We ran DFT-r2SCAN on SrLaGaSnO6 (space group Pc) and found that its bulk modulus is 170 GPa.
We ran HSE06, on the structure from r²SCAN on GdAu$_{3}$O$_{6}$ (space group C2/c) and found that its electronic permittivity in HSE06 is 5.72.
We ran r²SCAN+rVV10 on the (111) surface of TiNb2 (space group Fmmm) and found that its work function is 4.0 eV.
We ran r²SCAN+rVV10 on Mo$_{2}$SiSe$_{2}$S$_{4}$ (space group P2$_{1}$/m) and found that its density is 4.90 g/cm³, its energy above competing phases is 34 meV/atom and its cohesive energy is 4.64 eV/atom.